Simulation summary

PET-OMat-S+D3(BJ) (machine-learned potential) predicts that tetragonal ZnHgMg2Se4 (No. 121) has a Voigt–Reuss–Hill shear modulus of 16.88 GPa, an isotropic Young's modulus in the Voigt–Reuss–Hill (VRH) scheme of 45.64 GPa, a second-order elastic constant C11 of 65.69 GPa, a second-order elastic constant C12 of 45.61 GPa, a second-order elastic constant C13 of 44.78 GPa and a second-order elastic constant C33 of 62.26 GPa.
MACE-MPA-0 (machine-learned potential) gives monoclinic Bi4RuMn (No. 10) a Voigt–Reuss–Hill shear modulus of 26.06 GPa, an isotropic Young's modulus in the Voigt–Reuss–Hill (VRH) scheme of 67.98 GPa, a highest phonon frequency at q = 0 for the cell used in the calculation of 182.3 cm^-1, a Poisson's ratio (Voigt–Reuss–Hill average) of 0.304, a longitudinal wave velocity of the polycrystalline aggregate of 2.932 km/s and a speed of sound (shear waves, polycrystal) of 1.556 km/s.
PET-OMat-S (machine-learned potential) predicts that cubic MnRb2I6 (No. 225) has a Voigt–Reuss–Hill shear modulus of 5.14 GPa, an isotropic Young's modulus in the Voigt–Reuss–Hill (VRH) scheme of 12.67 GPa, a second-order elastic constant C11 of 12.22 GPa, a second-order elastic constant C12 of 5.74 GPa, a second-order elastic constant C44 of 7.01 GPa and a Poisson's ratio (Voigt–Reuss–Hill average) of 0.233.
SevenNet-0 (machine-learned potential) gives monoclinic RuLi3Na2O4 (No. 5) a Voigt–Reuss–Hill shear modulus of 22.66 GPa, an isotropic Young's modulus in the Voigt–Reuss–Hill (VRH) scheme of 60.44 GPa, a highest phonon frequency at q = 0 for the cell used in the calculation of 555.0 cm^-1, an energy relative to the composition-weighted average of Li5RuO4 and Na5RuO4 in their C2/m forms of 32.36 meV/atom, a Poisson's ratio (Voigt–Reuss–Hill average) of 0.334 and a longitudinal wave velocity of the polycrystalline aggregate of 5.320 km/s.
MACE-MPA-0 (machine-learned potential) predicts that hexagonal BiSrK (No. 194) has a Voigt–Reuss–Hill shear modulus of 12.15 GPa, an isotropic Young's modulus in the Voigt–Reuss–Hill (VRH) scheme of 30.51 GPa, a second-order elastic constant C11 of 36.88 GPa, a second-order elastic constant C12 of 16.79 GPa, a second-order elastic constant C13 of 12.67 GPa and a second-order elastic constant C33 of 30.98 GPa.
SevenNet-0 (machine-learned potential) predicts that hexagonal Al3NiCoW3 (No. 190) has a Voigt–Reuss–Hill shear modulus of 19.18 GPa, an isotropic Young's modulus in the Voigt–Reuss–Hill (VRH) scheme of 55.51 GPa, a highest phonon frequency at q = 0 for the cell used in the calculation of 344.5 cm^-1, an energy relative to the composition-weighted average of W3Co2Al3 and W3Ni2Al3 in their P-62m forms of 2.399 meV/atom and a Poisson's ratio (Voigt–Reuss–Hill average) of 0.447.
SevenNet-l3i5 (machine-learned potential) gives monoclinic Zn2CdMgTe4 (No. 6) a Voigt–Reuss–Hill shear modulus of 14.52 GPa, an isotropic Young's modulus in the Voigt–Reuss–Hill (VRH) scheme of 38.70 GPa and a Poisson's ratio (Voigt–Reuss–Hill average) of 0.333.
MACE-MPA-0 (machine-learned potential) predicts that orthorhombic Zn7S3Se4 (No. 44) has a Voigt–Reuss–Hill shear modulus of 28.43 GPa, an isotropic Young's modulus in the Voigt–Reuss–Hill (VRH) scheme of 73.85 GPa, a highest phonon frequency at q = 0 for the cell used in the calculation of 301.3 cm^-1, a Poisson's ratio (Voigt–Reuss–Hill average) of 0.299, a longitudinal wave velocity of the polycrystalline aggregate of 4.616 km/s and a speed of sound (shear waves, polycrystal) of 2.473 km/s.
PET-OMat-S (machine-learned potential) gives orthorhombic Pb3Fe2V (No. 65) a Voigt–Reuss–Hill shear modulus of 41.88 GPa, an isotropic Young's modulus in the Voigt–Reuss–Hill (VRH) scheme of 100.5 GPa, a highest phonon frequency at q = 0 for the cell used in the calculation of 256.7 cm^-1, a Poisson's ratio (Voigt–Reuss–Hill average) of 0.200, a longitudinal wave velocity of the polycrystalline aggregate of 3.263 km/s and a speed of sound (shear waves, polycrystal) of 1.998 km/s.
MACE-MPA-0 (machine-learned potential) predicts that tetragonal SnZrMg (No. 129) has a Voigt–Reuss–Hill shear modulus of 40.22 GPa, an isotropic Young's modulus in the Voigt–Reuss–Hill (VRH) scheme of 105.2 GPa, a second-order elastic constant C11 of 136.9 GPa, a second-order elastic constant C12 of 91.42 GPa, a second-order elastic constant C13 of 48.61 GPa and a second-order elastic constant C33 of 167.5 GPa.
MACE-MPA-0 (machine-learned potential) predicts that orthorhombic AlIn2CoIr2Ti3 (No. 38) has a Voigt–Reuss–Hill shear modulus of 56.00 GPa, an isotropic Young's modulus in the Voigt–Reuss–Hill (VRH) scheme of 148.9 GPa, a highest phonon frequency at q = 0 for the cell used in the calculation of 355.0 cm^-1, a Poisson's ratio (Voigt–Reuss–Hill average) of 0.330, a longitudinal wave velocity of the polycrystalline aggregate of 4.763 km/s and a speed of sound (shear waves, polycrystal) of 2.402 km/s.
SevenNet-l3i5 (machine-learned potential) gives monoclinic Pb2AgZnBa2 (No. 12) a Voigt–Reuss–Hill shear modulus of 13.02 GPa, an isotropic Young's modulus in the Voigt–Reuss–Hill (VRH) scheme of 34.52 GPa, a highest phonon frequency at q = 0 for the cell used in the calculation of 131.7 cm^-1, an energy relative to the composition-weighted average of BaZnPb and BaAgPb in their P63/mmc forms of -7.366 meV/atom, a Poisson's ratio (Voigt–Reuss–Hill average) of 0.326 and a longitudinal wave velocity of the polycrystalline aggregate of 2.697 km/s.
r2SCAN gives CdZn2HgTe4 (I-4) a Voigt–Reuss–Hill shear modulus of 19.26 GPa, an isotropic Young's modulus in the Voigt–Reuss–Hill (VRH) scheme of 50.56 GPa, a second-order elastic constant C11 of 61.57 GPa, a second-order elastic constant C12 of 37.21 GPa, a second-order elastic constant C13 of 36.88 GPa and a second-order elastic constant C33 of 59.71 GPa.
SevenNet-0 (machine-learned potential) gives rhombohedral CuPt3CaBa (No. 160) a Voigt–Reuss–Hill shear modulus of 29.67 GPa, an isotropic Young's modulus in the Voigt–Reuss–Hill (VRH) scheme of 81.87 GPa, an energy relative to the composition-weighted average of Ca2Pt3Cu and Ba2Pt3Cu in their R-3m forms of 27.30 meV/atom, a Poisson's ratio (Voigt–Reuss–Hill average) of 0.380, a longitudinal wave velocity of the polycrystalline aggregate of 3.662 km/s and a speed of sound (shear waves, polycrystal) of 1.613 km/s.
SevenNet-l3i5 (machine-learned potential) predicts that Ti5Zn2Ga5 (C2/m) has a Voigt–Reuss–Hill shear modulus of 35.15 GPa, an isotropic Young's modulus in the Voigt–Reuss–Hill (VRH) scheme of 95.51 GPa and a Poisson's ratio (Voigt–Reuss–Hill average) of 0.359.
MACE-MPA-0 (machine-learned potential) gives trigonal Cd2NaCsSb2 (No. 164) a Voigt–Reuss–Hill shear modulus of 12.20 GPa, an isotropic Young's modulus in the Voigt–Reuss–Hill (VRH) scheme of 31.24 GPa, a second-order elastic constant C11 of 49.20 GPa, a second-order elastic constant C12 of 18.72 GPa, a second-order elastic constant C13 of 14.65 GPa and a second-order elastic constant C33 of 28.14 GPa.